Calculated properties

Calculations on HfZr3Pt4Pd8 in I4/mmm with DFT-r2SCAN yield a V/N of 16.0 Å^3/atom. Calculations on tetragonal Ba$_2$ZnF$_6$ in I4/mmm (-1% biaxial strain in the (110) plane) with AM05 yield a strain energy of 0.820 meV atom⁻¹ and an average of the two in-plane principal stresses (tension taken as positive) of -0.973 GPa. Calculations on Ti2CoCuAl4 in R-3m (-0.5% biaxial strain in the (11-20) plane) with DFT-PBEsol yield a V/N of 13.8 Å^3/atom. Calculations on hexagonal LaZnGe in P6$_3$/mmc with DFT-HSE06 yield a lowest ω$_{opt}$(Γ) (< 0 if imaginary) of 80.30 cm^-1. With DFT (LDA), we obtain for rhombohedral SnSb$_3$ in R$\bar{3}$m an electronic DOS in a window of about ±0.2 eV centered on the Fermi energy of 0.321 states/eV per atom. Calculations on orthorhombic ordered NbMo$_{0.5}$W$_{0.5}$PtAl$_5$ in Fmm2 (at 7.5 GPa) with DFT-r2SCAN yield a longest W–X distance (X = first-shell neighbor) of 2.888 angstrom and a volume change of -4.176 %. With DFT-PBEsol, we obtain for LaSmBiO2 in P4/mmm a volumetric mass density of 7.888 g/cm^3, a mean nearest-neighbor separation of 2.579 angstrom, a cell parameter a of 3.966 angstrom, a c lattice constant of 14.19 angstrom and an average nearest-neighbor distance at the 4-coordinate Sm site of 2.304 angstrom. With HSE06+D3, we obtain for rhombohedral LaFCl$_2$ in R3m a hole conductivity effective mass (directional harmonic mean) of 1.228 m_0.